Calculated properties

1. NbGa5 in No. 139: PBE magnetic moment 0.00 μ_B/atom